We ran B2GP-PLYP-D3(BJ)//ωB97X-D3(BJ) on the gas-phase dissociative ionization e⁻ + PhPO3H2 → C6H6O2P (SMILES O=[P](O)c1ccccc1) + OH⁺ + 2 e⁻ (parent molecule: phenylphosphonic acid) (remark: not checked against measurements) and found that its thermochemical threshold E<sub>th</sub>(0 K) is 17.91 eV.